formula, space group, system, method, result
Os2Mo3C, No. 213, (211) surface plane, r2SCAN meta-GGA, surface energy 3.0 J/m2
Nb2BaO6, No. 51, -, DD-RSH-CAM with spin-orbit coupling, calculated excess of the least direct gap over the band gap by DD-RSH-CAM 0.66 eV
CuY2Ge, No. 38, -, r2SCAN meta-GGA, volume 23 Å³/atom
GaCu2BS4, No. 82, -, r²SCAN+rVV10, shear modulus 50 GPa; Young's modulus 130 GPa